Computed values

lanthanum ditelluride in Pa-3 by rVV10 (remark: doubtful: it includes the strain energy of another functional's geometry) -> relative energy E_rel (reference: P4/nmm structure) 324.1 meV/atom
TiCd in R-3m by SCAN (remark: doubtful: it includes the strain energy of another functional's geometry) -> relative energy E_rel (reference: P4/nmm structure) 161.4 meV/atom
NiFe in Pm-3m by LDA (remark: doubtful: it includes the strain energy of another functional's geometry) -> relative energy E_rel (reference: P4/nmm structure) 137.7 meV/atom
bismuth oxide fluoride in R-3m by PBEsol -> relative energy E_rel (reference: P4/nmm structure) 10.44 meV/atom
tetragonal tungstic oxide in P4/ncc by PET-OMat-S (machine-learned potential) -> relative energy E_rel (reference: P4/nmm structure) 0.00 meV/atom
indium monobismuthide in P6_3/mmc by r2SCAN (remark: doubtful: it includes the strain energy of another functional's geometry) -> relative energy E_rel (reference: P4/nmm structure) 56.28 meV/atom
stannous oxide in Pmn2_1 by SevenNet-l3i5 (machine-learned potential) (remark: doubtful: it includes the strain energy of another functional's geometry) -> relative energy E_rel (reference: P4/nmm structure) 90.05 meV/atom
tungsten trisulphide in P6/mmm by PET-OMat-S (machine-learned potential) (remark: doubtful: it includes the strain energy of another functional's geometry) -> relative energy E_rel (reference: P4/nmm structure) 24.23 meV/atom
rhombohedral yttrium oxide fluoride, started as C2/m by PBEsol -> relative energy E_rel (reference: P4/nmm structure) -12.04 meV/atom
CoNi in Pm-3m by revTPSS (remark: doubtful: it includes the strain energy of another functional's geometry) -> relative energy E_rel (reference: P4/nmm structure) 157.7 meV/atom